First-principles data

According to r²SCAN+rVV10, C13H19NO3 [P-1] has a ΔEf of -0.29 eV per atom.

According to r²SCAN, Au₈CaPd₄ [I4/mmm, no. 139] has a ΔEf of -0.26 eV per atom.

At the r²SCAN level, As₂Hf₆Zn [P-62m, no. 189] shows a ΔEf of -0.66 eV per atom.

According to r²SCAN, IrMg₂Sn₂ [C2/m, no. 12] has a ΔEf of -0.29 eV per atom.